DFT results

[B2GP-PLYP-D3(BJ)//ωB97X-D3(BJ)] formation of the SiH3⁺/SiCl2⁻ ion pair in electron collisions with free Si(SiH3)Cl2 molecules (remark: not checked against measurements): 0 K thermochemical limit for the reaction = 8.43 eV
[ωB97M-V//ωB97X-D3(BJ)] dissociative attachment of a free electron to SiClBrI (gas phase, products SiClBr⁻ and I) (remark: not checked against measurements): 0 K thermochemical limit for the reaction = -0.01 eV
[B2GP-PLYP-D3(BJ)//ωB97X-D3(BJ)] gas-phase dissociative electron attachment e⁻ + SiH2(OMe) → SiH2⁻ + OCH3 (remark: not checked against measurements): 0 K thermochemical limit for the reaction = 2.78 eV
[PBE0-D3(BJ)//ωB97X-D3(BJ)] dissociative electron capture by Al(SH) in the gas phase to form Al⁻ and SH (remark: not checked against measurements): 0 K thermochemical limit for the reaction = 3.32 eV
[ωB97M-V//ωB97X-D3(BJ)] gas-phase ion-pair formation e⁻ + Nb(NtBu)F2 → Nb(NtBu)F⁺ + F⁻ + e⁻ (remark: not checked against measurements): 0 K thermochemical limit for the reaction = 9.93 eV
[ωB97M-V//ωB97X-D3(BJ)] electron-attachment-induced cleavage of vapor-phase COBr into neutral CBr and the atomic oxygen anion (remark: not checked against measurements): 0 K thermochemical limit for the reaction = 6.19 eV
[ωB97M-V//ωB97X-D3(BJ)] electron ionization of gaseous Co(CO)(NO)(PF3) with neutral loss of Co(NO)(PF3) to leave CO⁺ and 2 free electrons (remark: not checked against measurements; spin-contaminated): 0 K thermochemical limit for the reaction = 15.55 eV
[B2GP-PLYP-D3(BJ)//ωB97X-D3(BJ)] the gas-phase dissociative ionization e⁻ + GeCl3(OSiMe3) → GeCl2(OSiMe3)⁺ + Cl + 2 e⁻ (remark: not checked against measurements): 0 K thermochemical limit for the reaction = 11.59 eV